NaCl-type strontium monosulfide, biaxially strained by +0.75% in the (001) plane
functional: r2SCAN
m_h* (harmonic average over directions): 0.565 m₀
energy relative to the unstrained structure: 1.100 meV/atom
average of the two in-plane principal stresses (tension taken as positive): 0.939 GPa

magnesium selenide (space group #36)
functional: vdW-DF-C09
m_h* (harmonic average over directions): 0.514 m₀

ZnMgSSe (space group #25), +2.4% biaxial (010) strain at constant perpendicular cell length
functional: PBEsol
m_h* (harmonic average over directions): 0.400 m₀
energy relative to the unstrained structure: 9.247 meV/atom
average of the two in-plane principal stresses (tension taken as positive): 3.026 GPa

BeTe (space group F-43m), -2% uniaxial strain along [111]
functional: RPBE+D3
m_h* (harmonic average over directions): 0.275 m₀

AlInO3 (space group #160)
functional: rev-vdW-DF2
remark: doubtful
m_h* (harmonic average over directions): 1.531 m₀

Cs3KH4 (space group Pm-3m)
functional: LDA
m_h* (harmonic average over directions): 0.494 m₀
polycrystalline shear modulus in the Voigt-Reuss-Hill approximation: 8.54 GPa
isotropic Young's modulus in the Voigt–Reuss–Hill (VRH) scheme: 21.03 GPa
ω_max(Γ) of the simulation cell: 596.5 cm-1
Poisson's ratio from the Hill-averaged bulk and shear moduli: 0.232
longitudinal acoustic velocity (polycrystalline average): 2.671 km s⁻¹

CdPbS2 (space group P-4m2)
functional: PBEsol
m_h* (harmonic average over directions): 0.787 m₀

half-Heusler PtHfGe, +0.8% strain applied along the [001] axis
functional: PBEsol
m_h* (harmonic average over directions): 0.310 m₀
polycrystalline shear modulus in the Voigt-Reuss-Hill approximation: 65.45 GPa
isotropic Young's modulus in the Voigt–Reuss–Hill (VRH) scheme: 173.2 GPa
energy relative to the unstrained structure: 0.396 meV/atom
uniaxial stress (tension positive): 1.034 GPa
Poisson's ratio from the Hill-averaged bulk and shear moduli: 0.323

SnCs2Br2Cl4 (space group #139)
functional: r2SCAN
remark: doubtful
m_h* (harmonic average over directions): 1.480 m₀

3C-carborundum, +1% biaxial (001) strain at constant perpendicular cell length
functional: PBEsol
m_h* (harmonic average over directions): 0.481 m₀
energy relative to the unstrained structure: 2.788 meV/atom
average of the two in-plane principal stresses (tension taken as positive): 5.082 GPa
expt.: unstrained SiC (3C, F-43m): hole mass 0.45 m_e

potassium bromoplatinite (space group #123), biaxially strained by +2% in the (001) plane
functional: r2SCAN
remark: doubtful
m_h* (harmonic average over directions): 3.847 m₀

AlScN2 (space group #166), biaxially strained by +0.8% in the (0001) plane
functional: LDA
m_h* (harmonic average over directions): 0.485 m₀
energy relative to the unstrained structure: 2.205 meV/atom
average of the two in-plane principal stresses (tension taken as positive): 4.589 GPa

InAlN2 (space group R3m), -0.8% biaxial strain in the (0001) plane
functional: PBE
m_h* (harmonic average over directions): 0.350 m₀

Mg3HgSe4 (space group P-43m)
functional: rev-vdW-DF2
m_h* (harmonic average over directions): 0.316 m₀

magnesium germanium nitride (space group #166)
functional: GLLB-SC
m_h* (harmonic average over directions): 0.793 m₀

vacancy-ordered double perovskite cesium chlorostannate
functional: AM05
remark: doubtful
m_h* (harmonic average over directions): 2.132 m₀